First-principles data

Crystal & Symmetry & Functional & Result \\
\hline
Ni3AuAl2 & P4/mmm & DFT-r2SCAN & ρλ along the worst axis 10.2 ×10⁻¹⁶ Ω m² \\
LaAu2Sn & P63/mmc & DFT-r2SCAN & ρλ along the worst axis 34.2 ×10⁻¹⁶ Ω m² \\
Pt$_3$Pu$_5$ & P6$_3$/mcm & DFT-r2SCAN & ρλ along the worst axis 109 ×10⁻¹⁶ Ω m² \\
Cu$_2$IrBa & R3m & DFT-r2SCAN & ρλ along the worst axis 69.1 ×10⁻¹⁶ Ω m² \\
Ni5Pt & Cmmm & DFT-r2SCAN & ρλ along the worst axis 6.09 ×10⁻¹⁶ Ω m²; spin polarization of the current 21 % \\
MnScLaGe$_2$ & I$\bar{4}$m2 & DFT-r2SCAN & ρλ along the worst axis 192 ×10⁻¹⁶ Ω m² \\
Os$_2$Sr$_3$O$_9$ & R$\bar{3}$m & DFT-r2SCAN & ρλ along the worst axis 472 ×10⁻¹⁶ Ω m² \\
Y$_2$As & Pnma & r2SCAN+rVV10 & ρλ along the worst axis 32.7 ×10⁻¹⁶ Ω m² \\